Q: What does a mean-field microkinetic model on optB88-vdW//rev-vdW-DF2 (worse than guessing on published processes) give for thermally activated ALD of rhodium on Rh(100) with [RhCp(η4-butadiene)] in the first half-cycle and H2 in the second (doses: 10 Pa for 2 s then 100 Pa for 10 s, with 5 s purges) (remark: this model missed its lab check; the precursor already loosens a ligand as it lands; the model has no sink for the precursor's carbon, so any that stays limits growth; self-limited growth, with solid C favoured)?
A: The net Rh GPC at 200 °C is 1.3 atoms/nm², the net Rh GPC at 300 °C is 1.7 atoms/nm² and the net Rh GPC at 400 °C is 1.4 atoms/nm².